DFT results

At the DD-PBE0 on HSE06 geometries level, Mg on Si's site in diamond cubic Si (Fd-3m) (charge -1, spin 1/2, about C3v symmetry, nucleus: Si with 3 Si at 2.32 to 2.34 Å and 1 Mg at 2.51 Å, 4.17 Å from the atom with the most spin, mean of 3 alike) shows a net spin on the atom (in its Voronoi cell) of 0.031 electrons.